{"formula": "SnSrS3", "sg": "Pm-3m, cubic", "case": "under 12 GPa pressure", "xc": "SevenNet-0 (machine-learned potential)", "Hill shear modulus [GPa]": 39.83, "VRH-averaged elastic modulus E [GPa]": 107.3, "stiffness matrix element C11 [GPa]": 227.0, "stiffness matrix element C12 [GPa]": 61.88, "stiffness matrix element C44 [GPa]": 23.28, "Poisson's ratio νH in the Hill approximation": 0.347}
{"formula": "MoW5Ta", "sg": "Fmm2, orthorhombic", "case": "-4.5% equibiaxial strain in (001), other strain components zero", "xc": "MACE-MPA-0 (machine-learned potential)", "strain-induced change in total energy [meV atom⁻¹]": 195.3, "direction-averaged in-plane stress σip (positive for tension) [GPa]": -48.45}
{"formula": "Lu2YFr3S6", "sg": "C2/m, monoclinic", "xc": "DD-r²SCANH", "calculated bandgap energy [eV]": 3.71}
{"formula": "InNi3", "sg": "I4/mmm, tetragonal", "xc": "r2SCAN", "remark": "doubtful: two programs disagree under PBEsol", "ρ [g/cm³]": 9.555}
{"formula": "Zn2Ba4PNAs2", "sg": "Pm, monoclinic", "case": "(001) biaxial strain, ε = -1.5%", "xc": "GW (G₀W₀@HSE06)", "calculated min. direct gap [eV]": 1.266}
{"formula": "MnUSr2O6", "sg": "Fm-3m, cubic", "xc": "PBEsol", "formation energy [eV/atom]": -2.77}
{"formula": "Rb2InGaAs2O", "sg": "Cm", "case": "at 2 GPa", "xc": "r²SCAN-L", "remark": "doubtful", "hole effective mass (harmonic mean over directions) [m_0]": 0.430}
{"formula": "delafossite AgInO2", "sg": "R-3m", "case": "-3% biaxial strain in the (11-20) plane, other dimensions held", "xc": "GAM", "CBM effective mass [m_0]": 0.29}